Compound & Space group & Case & Theory & Remark & Result \\
\hline
Zr2Pt2GaAl & #38 & - & DFT-r2SCAN & - & average DOS within approximately ±0.4 eV of the Fermi level 0.599 states/eV per atom \\
NiCu3(001) slab & #59 & 4.3 Å film & DFT-r2SCAN & - & average DOS within approximately ±0.2 eV of the Fermi level 0.540 states/eV per atom \\
Sc2CuGe2 & #12 & Sc-site Mn (15-fold site), 1 in 12 & DFT-r2SCAN & - & a-axis length 10.01 angstrom; lattice parameter b 4.057 angstrom; c-axis lattice parameter 9.629 angstrom; ⟨dNN⟩ (dopant site, 15-fold coordination) 3.167 angstrom; volume change per atom -0.884 % \\
CrTiVSe4 & #1 & neutral vanadium-on-Ti antisite, 35-atom cell & DFT-PBEsol & doubtful: it relaxed to a cell whose proportions differ from the given one's by over 8% & average DOS within approximately ±0.4 eV of the Fermi level 0.635 states/eV per atom; spin polarization near the Fermi level 9.05 %; M_tot per cell 16.67 μB; max. atomic spin moment ms 2.204 μB \\
TaW3S6Se2 & #187 & - & SG4 & - & average DOS within approximately ±0.4 eV of the Fermi level 0.208 states/eV per atom \\
Li8Be4Sn3Ge & #215 & - & DFT-HSE06 & - & theoretical electronic band gap 0.30 eV \\
Pb2Sn2S3Se(110) slab & #99 & 8.8 Å film & DFT-PBEsol & - & surface formation energy 0.29 J/m2 \\
SrLa3Ti4O12 & #25 & neutral Sr-on-La antisite (site 3 of 3), 40-atom cell & DFT-PBEsol & - & average DOS within approximately ±0.4 eV of the Fermi level 0.332 states/eV per atom \\